Computed values

r²SCAN molecular dynamics gives the recoil ejection of O from the surface of α-cristobalite SiO2(101) with 4.9 Si-CH3 per nm² (kick along the outward normal to the O atom, which has 2 O-Si bonds to the surface and lies 2.45 Å below the highest atom, 1.63 nm² cell at 0 K) (remark: not checked against measurements) a minimum recoil kinetic energy needed to escape the surface of 11.6 eV and a ratio of threshold recoil energy to frozen-atom removal energy of 1.22. HSE06 (partly with r²SCAN force constants) + T-matrix and Boltzmann transport predicts that a Pb(Si) center in silicon (neutral defects at 1e20 cm⁻³) (remark: the same calculation in r2SCAN missed its lab check) has an average phonon-defect scattering rate at 1 THz of 1.9 ns⁻¹, an average phonon-defect scattering rate at 1.5 THz of 31 ns⁻¹, an average phonon-defect scattering rate at 2 THz of 900 ns⁻¹, an average phonon-defect scattering rate at 3 THz of 46 ns⁻¹, an average phonon-defect scattering rate at 4 THz of 70 ns⁻¹ and an average phonon-defect scattering rate at 6 THz of 89 ns⁻¹. r²SCAN+rVV10 gives a free-standing (001) nanosheet of β-Ga2O3 (C2/m) containing 6 layers of cations (indexed on a 12.2 × 3.0 × 5.8 Å cell, 2×1 cell, with 1 × (3 O replaced by 2 N) on each face per 37 Å² cell) (remark: the same calculation in HSE06 missed its lab check; the k-mesh can miss a band edge) an E_vac − E_VBM(bulk) averaged over both surfaces of 8.32 eV. HSE06 ΔSCF on r²SCAN geometries gives a Zn atom (with a share of the trapped electrons; neighbours O at 1.98, 2.01 and 2.08 Å; nearest metal In at 2.71 Å; 1.56 Å from the defect) at an O vacancy (charge 0; the missing O was bonded to 3 In and 1 Zn; nearest metals Zn at 1.6 Å, In at 2.0 Å, In at 2.3 Å, In at 2.5 Å and Zn at 3.0 Å) in InGaZnO4 in the amorphous state (remark: not checked against measurements; a learned potential made the glass) a core-electron binding energy shift ΔCEBE of Zn 2p from the Zn mean in the defect-free film of 0.03 eV. LC-ωPBE-D3(BJ)/SMD//B3LYP-D4 with no outer waters predicts that the reaction of [Ru(H2O)6]²⁺ with C6H4N3⁻ in water to give [Ru(C6H4N3)(H2O)5]⁺ and H2O (ligand, in any protonation state: benzotriazole) (remark: the same calculation in ωB97M-V/SMD missed its lab check; the method's mean absolute error on like measurements is 8.8 log units) has a log10 of the association constant at 25 °C of 17.2. HSE06 (partly with r²SCAN force constants) + T-matrix and Boltzmann transport gives a H(N) center in cubic boron nitride (1×10²⁰ cm⁻³ of defects in the +2 charge state, neglecting phonon-carrier scattering) (remark: the same calculation in r2SCAN missed its lab check on dopants that give free carriers; the defect's scattering is probably a little low; from a small supercell, whose images affect the defect strongly; rough, as a distortion around the defect is nearly unstable) a drop in κ_lat at room temperature of 58 % and an increase in inverse thermal conductivity at room temperature of 1.6 m K/kW. DFT-HSE06 gives chlorine on oxygen's site in a stack of monoclinic HfO2(001) sandwiched between TaN(001) electrodes (2.2 angstrom from the electrode's outer atomic plane at interface no. 1, bonding partners 2 Hf and 1 Ta, 7.5×10¹³ per square centimetre) (remark: one site in one model; not checked against measurements) a defect formation energy at the electrode Fermi level, referenced to Cl2 and O2 molecules of 4.58 eV. DD-r²SCAN predicts that interstitial N in β-Si3N4 [P63/m] (net spin 0 μB at charge +1 and 1 μB at charge 0) has a configuration coordinate displacement ΔQ for the +1/0 transition of 1.12 amu^½ Å and a ΔR_max between charge states +1 and 0 of 0.12 Å. rev-vdW-DF2 gives the reaction C2H2* → CHC* + H* on Si-terminated PtSi(011) (axes b < a < c) (remark: this method missed its lab check) an activation energy from the adsorbed reactant of 2.21 eV and an energy of the activated complex relative to the reactant in the gas phase of -0.07 eV. HSE06-D3(BJ)//r²SCAN+rVV10 gives the reaction Ru(tmm)(CO)3 → Ru(tmm)(CO)2* + CO (Ru(tmm)(CO)3 = tricarbonyl(trimethylenemethane)ruthenium) at a full inhibitor layer of aniline (bound by aniline + OH* → C6H6N* + H2O; 2.3 per nm²) on hydroxylated monoclinic ZrO2(-111), with 4.5 bridging OH per nm² (1.33 nm² cell) (remark: not checked against measurements; other bonds change too) a reaction energy including product desorption, relative to the separated reactants of 0.39 eV. binary-encounter-Bethe (BEB) theory on Hartree-Fock orbitals with an ωB97M-V threshold gives gaseous Mn(MeCp) (name: (methylcyclopentadienyl)manganese) (remark: not checked against measurements; Hartree-Fock's electronic state may differ from DFT's) a peak total electron-impact ionisation cross-section of 17.1 Å² and an electron kinetic energy at the ionisation cross-section peak (E_peak) of 71 eV. r²SCAN-D4//ωB97X-D3(BJ) gives gaseous BI (name: boron monoiodide) (remark: this method's mean absolute error is over its lab check's limit) a vertical IP of 9.10 eV. DFT-r2SCAN predicts that an O vacancy (charge +1; the missing O was bonded to 2 In and 1 Ga; nearest metals Ga at 1.9 Å, In at 2.2 Å, In at 2.6 Å, In at 3.5 Å and In at 3.7 Å) in a-InGaZnO (In:Ga:Zn = 3:1:1) (remark: not checked against measurements; a learned potential made the glass; it may ionize in a larger cell; this form is never the stable one in HSE06) has an In, Ga and H hyperfine-induced ESR width (SD of the full spectrum about its centre) of 108.2 mT, a standard deviation σ of the entire In, Ga and H hyperfine pattern in ESR after removing the nucleus with the largest contribution of 59.5 mT and a PR_spin (fraction of cell, ≈170 atoms) of 0.056. scalar-relativistic PBE0 gives an isolated neutral Ga–Os atom pair (lowest-lying state found, classical elastic scattering, repulsive part of the interaction, vs. relative kinetic energy) (remark: not checked against measurements) a transport cross section at 100 eV of 4.52 Å², a transport cross section at 300 eV of 2.90 Å², a transport cross section at 1000 eV of 1.66 Å² and a transport cross section at 3000 eV of 0.937 Å². ωB97M-V//ωB97X-D3(BJ) gives gaseous CF2BrCF2Br (name: 1,2-dibromotetrafluoroethane) a Br 4p contribution to the orbital occupied by the extra electron at the optimized anion geometry of 48 %, a C 2p contribution to the orbital occupied by the extra electron at the optimized anion geometry of 27 %, a F 2p contribution to the orbital occupied by the extra electron at the optimized anion geometry of 8 %, a C 2s contribution to the orbital occupied by the extra electron at the optimized anion geometry of 8 %, a share of the attached electron's orbital in the relaxed anion not accounted for by the isolated atoms' occupied shells of 6 % and a root-mean-square orbital radius r_rms of the excess electron (relaxed anion) of 2.3 Å. PBE0-D3(BJ) gives the gas-phase reaction BMe2(vinyl) → BHMe2 + C2H2 (remark: not checked against measurements) a ΔH_298K for the reaction of 219.8 kJ mol⁻¹ and a reaction entropy at 298 K and 1 bar of 145 J/(mol K).